DFT results

crystal  symmetry  case  theory  remark  result
unsupported 6-cation-layer ZrO2 (001) slab cleaved from the tetragonal P42/nmc phase  -  indexed with a = 3.6 Å, b = 3.6 Å, c = 5.2 Å, coverage of 2 NH3 per 26 Å² on each surface  one-shot HSE06 on r2SCAN+rVV10 orbitals and geometries  not checked against measurements; it may have no barrier to the lower form; sensitive to the arrangement of H; only metastable  change in ionisation energy from the bare film (from the bulk band edge, mean of both faces) -3.62 eV
gas-phase dissociative electron attachment e⁻ + ScMe2(OH) → ScMe2⁻ + OH  -  -  ωB97M-V//ωB97X-D3(BJ)  not checked against measurements  thermochemical threshold energy at 0 K 4.79 eV
amorphous In-Ga oxide (In:Ga = 1:5)  -  Ga atom (neighbours O at 1.83, 1.84, 1.85 and 1.85 Å; nearest metal Ga at 2.85 Å; 4.64 Å from the defect) at an O vacancy (charge +1; the missing O was bonded to 3 Ga; nearest metals Ga at 1.7 Å, Ga at 1.8 Å, Ga at 2.3 Å, Ga at 2.7 Å and Ga at 3.4 Å)  LAK on r2SCAN geometries  a learned potential made the glass; the structure isn't a minimum in HSE06; this form is never the stable one in HSE06  net s spin on the atom (in its PAW sphere) 0.003 electrons; net p spin on the atom (in its PAW sphere) 0.003 electrons; net d spin on the atom (in its PAW sphere) 0.000 electrons
the reaction HF* + O* → OH* + F* on Ir(211)  -  -  RPBE//rev-vdW-DF2  -  activation barrier from the separately adsorbed reactants 0.20 eV
Ru (0001), bare  -  reaction [C2H4S2]H* + Ru(EtCp)2 → [C2H4S2]Ru(EtCp)* + EtCpH (Ru(EtCp)2 = bis(ethylcyclopentadienyl)ruthenium) at a full inhibitor layer of 1,2-ethanedithiol (bound by ethanedithiol → C2H5S2* + ½ H2; 3.2 per nm²), cell footprint 1.57 nm², gas pressure set to 10 Pa  transition-state theory on r2SCAN+rVV10  not checked against measurements; other bonds change too; with estimated vibrations  log10 of the net rate per site in s⁻¹, ignoring competing reactions (150 °C) -14.9; log10 of the net rate per site in s⁻¹, ignoring competing reactions (250 °C) -12.4; log10 of the net rate per site in s⁻¹, ignoring competing reactions (350 °C) -10.6
gas-phase reaction GeEt3 → GeEt2 + Et  -  -  CCSD(T)//PBE0-D3(BJ)  -  bond dissociation enthalpy at 298 K 190.2 kJ/mol
substitutional Mo at an inner N site in a freestanding MoSi2N4 monolayer  -  -  HSE06 hybrid DFT  such sites, shapes and spins missed their lab check  net spin moment (charge +1) 0.0 μB; net spin moment (charge 0) 1 μB; net spin moment (charge -1) 0.0 μB; net spin moment (charge -2) 3 μB
defect complex of an oxygen vacancy and an added selenium atom near the a-SiO2/a-InGaZnO4 heterointerface (model 2)  -  depth in a-InGaZnO4 = 0.5 Å, relative to interface 1  HSE06 hybrid DFT  one site in one model  net spin moment (charge state 0) 0.00 μB; length of the Se atom's shortest bond, to Si (charge state 0) 2.325 Å; intrinsic atomic orbital (IAO) charge of the Se atom (charge state 0) -0.67 e
clean (010) face of orthorhombic NiSi (Pnma, shortest axis b)  -  N atom (in C6H18N3Si; bonded to 2 C and Si; N-C 1.47 to 1.48 Å, N-Si 1.79 Å) of reacted SiH(NMe2)3 (split into C6H18N3Si (on Si) and H (on Ni)), 0.89 nm⁻² coverage  r2SCAN on r2SCAN+rVV10 geometries  the thin slab distorts; the surface is metastable, as it has a lower form; other products may be lower  Bader charge of N (ground state) -1.48 e; Bader charge of N (with the core hole, counting its charge) -1.31 e; adsorbate's gain of Bader electrons with the core hole (which overstates the charge transfer) 0.62
perovskite SrCeO3  -  stress-free, space group Pnma  r2SCAN+rVV10  not checked against measurements  effective coordination number of Ce 6; largest displacement of Ce from its ideal site 0.00 Å; largest displacement of O from its ideal site 0.72 Å
gaseous aluminium trifluoride (AlF3)  -  F atom (bonded to Al; one of 3 alike), isolated molecule  PBEsol ΔSCF on r2SCAN+rVV10 geometries  its lab check passed, but lacked some of these elements  core-level F 1s binding energy (from the vacuum level, calibrated to one measured line) 693.15 eV; core-level F 1s binding-energy shift (relative to F bonded to H in gaseous HF) -1.16 eV
wurtzite GaN with Sc on 33.3% of the cation sites  -  (0001) film at 0% biaxial strain, one quasi-random Ga32Sc16N48 cell, uniform polarization reversal through the layered hexagonal structure  r2SCAN+rVV10  this method missed its lab check; real films switch at far lower fields  intrinsic coercive field from the path's steepest slope (forward) 25.7 MV/cm; intrinsic coercive field from the path's steepest slope (backward) 25.7 MV/cm
monoclinic gallium(III) oxide  -  titanium diffusing interstitially, path: the lowest for long-range travel along one line, charge +4  r2SCAN meta-GGA  a rival form or path lies close; not checked against measurements  migration volume (positive if pressure raises the barrier) 2.3 Å³; slope of the migration barrier with tensile biaxial strain in the (001) plane -220 meV/%; slope of the migration barrier with tensile strain under uniaxial stress along [100] 54 meV/%
an isolated pair of neutral Kr and Tc atoms  -  lowest electronic state found, head-on collision, by centre-of-mass energy  scalar-relativistic Hartree-Fock  not checked against measurements  distance of closest approach (at 1 eV) 2.716 Å; distance of closest approach (at 3 eV) 2.212 Å; distance of closest approach (at 10 eV) 1.811 Å; distance of closest approach (at 30 eV) 1.485 Å; distance of closest approach (at 100 eV) 1.166 Å; distance of closest approach (at 300 eV) 0.905 Å
Cu  Fm-3m  W on Cu's site at the coherent twin boundary on (111)  PBEsol on r2SCAN geometries  not checked against measurements  segregation energy (on the site nearest the fault plane, negative if bound) 0.070 eV; segregation energy (on the lowest site near the fault, negative if bound) -0.013 eV
the reaction CH3CH(CH3)NCHCH3* → CH3CH(CH3)NCCH3* + H* on Al/Ni-terminated NiAl(110)  -  -  rev-vdW-DF2  this method missed its lab check  activation barrier from the adsorbed reactant 0.57 eV; energy of the transition state relative to the gas-phase reactant -0.43 eV